Simulation summary

r²SCAN run on (112)-oriented ordered Ta₀.₃Nb₀.₇ surface (C2/m) finished: work function Φ = 4.65 eV
r2SCAN+rVV10 run on NaSn4Te5 (Immm), (010) surface finished: work function Φ = 4.51 eV
r²SCAN run on (210)-oriented TlCaSr surface (Pnma) finished: work function Φ = 3.10 eV
r²SCAN run on Y3NiGa10 (Pmmm), (103) surface, no spin finished: work function Φ = 3.92 eV
r²SCAN run on (11-1)-oriented Au₂MgLi₃ surface (C2/m) finished: work function Φ = 2.93 eV
r²SCAN run on Ti6Ga2N (P-3m1), (0001) surface finished: work function Φ = 4.20 eV
r²SCAN run on (021)-oriented gamma-Ni₃Mo surface, NM calculation finished: work function Φ = 4.89 eV
r2SCAN+rVV10 run on (011)-oriented Ir₅Y₆ surface (Immm) finished: work function Φ = 2.85 eV
r²SCAN run on Zr2Ge (I4/mcm), (312) surface finished: work function Φ = 3.77 eV
r²SCAN run on (101)-oriented In₅RhLa surface (P4/mmm) finished: work function Φ = 3.16 eV
r2SCAN+rVV10 run on NaRhBi (Pnma), (101) surface finished: work function Φ = 2.99 eV
r²SCAN run on (120)-oriented Pb₃Sr₇N₂ surface (Pmna) finished: work function Φ = 2.79 eV
r2SCAN+rVV10 run on (100)-oriented HgRh₂Th₂ surface (P4/mbm) finished: work function Φ = 3.85 eV
r2SCAN+rVV10 run on (10-10)-oriented Rh₃HoGe₇ surface (R-3c) finished: work function Φ = 4.53 eV
r²SCAN run on (211)-oriented PtMg₂ surface (I4/mcm) finished: work function Φ = 3.90 eV
r²SCAN run on (130)-oriented Hf₃SiC surface (Cmcm) finished: work function Φ = 4.07 eV
r²SCAN run on (110)-oriented Y₂BC₂ surface (I4/mmm) finished: work function Φ = 2.53 eV
r²SCAN run on (211)-oriented Co₃MnGe₂ surface (Pmma) finished: work function Φ = 4.53 eV
r²SCAN run on (101)-oriented Lu₅SbTe₅ surface (C2/m) finished: work function Φ = 3.42 eV
r²SCAN run on Ca2Zn2Si3 (Cmcm), (100) surface finished: work function Φ = 3.98 eV
r²SCAN run on Sc6MgIr5 (Immm), (123) surface finished: work function Φ = 3.95 eV
r²SCAN run on (100)-oriented GaAuSr surface (P2₁3) finished: work function Φ = 3.07 eV
PBEsol run on (110)-oriented Cr₂Nb₄Si₅ surface (Ibam), NM calculation finished: work function Φ = 4.93 eV
r²SCAN run on (1-10)-oriented Ti₃MgLa₄O₁₂ surface (P-1) finished: work function Φ = 2.92 eV